TaW3S8 (Imm2), phosphorus incorporated on the sulfur sublattice (P_S) (site 4 of 4), 1 in 16 by rVV10 => energy of substitution 1.93 eV